Task: estimate the r²SCAN+U result for La7AgMn8O24 (Pm-3m).
Answer: magnetization M 0.75 μ_B/atom

Q: What does r²SCAN + spin-orbit coupling give for conduction electrons in tetragonal Bi2PrO4I (P4/mmm, tetragonal)?
A: The highest power factor normalised by the relaxation time at 300 K is 2.4 ×10¹⁰ W/(m K² s), the highest power factor normalised by the relaxation time at 600 K is 6.2 ×10¹⁰ W/(m K² s) and the highest power factor normalised by the relaxation time at 900 K is 9.9 ×10¹⁰ W/(m K² s).

Task: estimate the r²SCAN+rVV10 result for rhombohedral In2CaP2 (R-3m, rhombohedral) (at 600 K).
Answer: κL ∥ a (within one 100 nm grain) 2.3 W m⁻¹ K⁻¹, lattice thermal conductivity along the b axis within a single 100 nm grain 2.3 W m⁻¹ K⁻¹ and c-axis lattice thermal conductivity of a single 100 nm grain 2.0 W m⁻¹ K⁻¹

Q: What does DFT-r2SCAN give for rhombohedral RhHoSr3O6 (R-3c, rhombohedral)?
A: The frequency of the strongest Raman-active phonon is 521 cm⁻¹, the Raman peak area percent (strongest line) is 22, the scattering efficiency of the most intense Raman band is 87 ×10⁻⁹ per cm per sr, the Raman scattering efficiency integrated over the whole spectrum is 390 ×10⁻⁹ per cm per sr and the average electronic contribution to the dielectric constant is 4.43.

Q: What does DFT-HSE06 give for triclinic Na2KP3O9 (P-1, triclinic)?
A: The high-frequency dielectric constant ε∞ is 2.25, the index of refraction is 1.50, the birefringence δ is 0.025, the reflectivity below the band gap is 0.040 and the electronic polarizability volume is 14.0 Å³ per formula unit.

Q: What does r²SCAN+rVV10 give for In3AsSe3 (Pmn21)?
A: The mean atomic volume is 29.1 Å^3/atom.

Q: What does r²SCAN+rVV10 give for rhombohedral cadmium sulfide (CdS) (R3m, rhombohedral) (at 300 K)?
A: The median free path ℓ of the phonons that carry heat is 110 nm, the median group velocity of heat-carrying phonons is 1.8 km s⁻¹ and the τ_median of heat-conducting phonons is 61 ps.

Q: What does r²SCAN+rVV10 give for SnGe2As3 (C2/m) (at 300 K)?
A: The median vg (heat carriers, highest-κ direction) is 1.7 km s⁻¹ and the median relaxation time of heat-carrying phonons along the highest-κ direction is 36 ps.